PET-OMat-S (machine-learned potential) predicts that V$_\text{Co}^{×}$ in cubic Co$_4$Al$_3$Fe (#229) (32-site supercell, all Δμ = 0 relative to the elemental phases) has a defect formation energy of 1.44 eV.
LAK gives V$_\text{Te}^{×}$ in cubic ordered CdTe$_{0.25}$Se$_{0.75}$ (#215) (32-site supercell, all Δμ = 0 relative to the elemental phases) (remark: doubtful: it includes the strain energy of another functional's geometry) a defect formation energy of 1.54 eV.
r2SCAN+D4 gives V$_\text{Te}^{×}$ (site 3 of 3) in monoclinic BiSb$_3$Se$_3$Te$_3$ (#8) (30-site supercell, all Δμ = 0 relative to the elemental phases) (remark: doubtful: it includes the strain energy of another functional's geometry) a defect formation energy of 1.66 eV.
PBE+D3 gives Cd$_\text{Zn}^{×}$ in cubic ordered Zn$_{0.25}$Cd$_{0.75}$Te (#215) (32-site supercell, all Δμ = 0 relative to the elemental phases) (remark: doubtful: it includes the strain energy of another functional's geometry) a defect formation energy of 0.10 eV.
PBE+D3(BJ) gives Ga$_\text{i}^{×}$ in tetragonal Ga$_2$S$_2$Te (#109) (30-site supercell, all Δμ = 0 relative to the elemental phases) (remark: doubtful: it includes the strain energy of another functional's geometry) a defect formation energy of 1.54 eV.
GGA-PBEsol gives Ba$_\text{i}^{×}$ in orthorhombic BaPbHf$_2$O$_6$ (#25) (30-site supercell, all Δμ = 0 relative to the elemental phases) (remark: doubtful: it includes the strain energy of another functional's geometry) a defect formation energy of 0.87 eV.
MACE-MPA-0 (machine-learned potential) gives V$_\text{In}^{×}$ in hexagonal Ag$_4$In (#187) (40-atom supercell, In-rich conditions) a defect formation energy of -0.06 eV.
GGA-PBEsol predicts that V$_\text{B}^{×}$ in tetragonal diiron boride (24-atom supercell, B-rich conditions) has a defect formation energy of 1.92 eV.
GGA-PBE predicts that a neutral W interstitial in WNbS2Se2 (P-6m2) (24-atom cell, from the pure elements) (remark: doubtful: it includes the strain energy of another functional's geometry) has a defect formation energy of 1.95 eV.
r2SCAN+rVV10 gives Mn$_\text{Li}^{×}$ in rhombohedral Li$_2$MgMn$_3$O$_8$ (#166) (28-site supercell, all Δμ = 0 relative to the elemental phases) (remark: doubtful: it includes the strain energy of another functional's geometry) a defect formation energy of 0.77 eV.
LAK predicts that a neutral N interstitial in Au2P3 (C2/m) (30-atom cell, Au-rich) (remark: doubtful: it includes the strain energy of another functional's geometry) has a defect formation energy of 2.32 eV.
LDA gives O$_\text{i}^{×}$ in t-tellurium (in-plane strain: +1% biaxial, plane: (0001), cell size: 27 atoms, μ$_i$ = μ$_i$(pure element)) (remark: doubtful: it includes the strain energy of another functional's geometry) a defect formation energy of -0.98 eV.
MACE-MPA-0 (machine-learned potential) gives V$_\text{Sc}^{×}$ in rhombohedral ScInO$_3$ (#155) (40-site supercell, all Δμ = 0 relative to the elemental phases) a defect formation energy of 12.35 eV.
rVV10 predicts that Se$_\text{Sb}^{×}$ in orthorhombic AsSbSe$_3$ (#62) (40-site supercell, all Δμ = 0 relative to the elemental phases) has a defect formation energy of 1.47 eV.
SevenNet-0 (machine-learned potential) predicts that a neutral Se vacancy in a sheet of PtSSe (36-atom cell, from the pure elements) has a defect formation energy of 0.28 eV.
r²SCAN predicts that V$_\text{F}^{×}$ (site 3 of 4) in orthorhombic LuSc$_2$F$_9$ (#65) (24-site supercell, all Δμ = 0 relative to the elemental phases) has a defect formation energy of 6.80 eV.
MACE-MPA-0 (machine-learned potential) gives Ga$_\text{i}^{×}$ in monoclinic ordered In$_{0.25}$Ga$_{0.625}$Al$_{0.125}$N (#6) (32-site supercell, all Δμ = 0 relative to the elemental phases) a defect formation energy of 5.05 eV.
MACE-MPA-0 (machine-learned potential) predicts that V$_\text{O}^{×}$ (site 3 of 4) in monoclinic MgCdZn$_4$O$_6$ (#10) (24-site supercell, all Δμ = 0 relative to the elemental phases) has a defect formation energy of 4.58 eV.
GGA-PBEsol gives V$_\text{Sb}^{×}$ in tetragonal ordered In$_{0.5}$Al$_{0.5}$Sb (#115) (in-plane strain: +1% biaxial, plane: (001), cell size: 32 atoms, μ$_i$ = μ$_i$(pure element)) (remark: doubtful) a defect formation energy of 2.68 eV.
r2SCAN+D3(BJ) gives H$_\text{i}^{×}$ in trigonal TaWSe$_4$ (#164) (36-site supercell, all Δμ = 0 relative to the elemental phases) (remark: doubtful: the cell's symmetry or starting geometry may have kept it from a lower structure) a defect formation energy of 0.97 eV.
GGA-PBEsol gives As$_\text{i}^{×}$ in rhombohedral ordered In$_{0.5}$Al$_{0.5}$P$_{0.5}$As$_{0.5}$ (#160) (28-site supercell, all Δμ = 0 relative to the elemental phases) a defect formation energy of 2.83 eV.
GGA-PBEsol gives C$_\text{i}^{×}$ in diamond (carbon) (54-site supercell, all Δμ = 0 relative to the elemental phases) (remark: doubtful: it includes the strain energy of another functional's geometry) a defect formation energy of 12.52 eV.
r²SCAN predicts that V$_\text{Si}^{×}$ (next to 3 Si and 1 Sn) in rhombohedral ordered Sn$_{0.25}$Si$_{0.75}$ (#160) (28-atom supercell, Sn-rich conditions) (remark: doubtful: it includes the strain energy of another functional's geometry) has a defect formation energy of 2.28 eV.
GGA-PBE predicts that V$_\text{C}^{×}$ in trigonal Ti$_2$HfCN$_2$ (#156) (24-site supercell, all Δμ = 0 relative to the elemental phases) has a defect formation energy of 1.38 eV.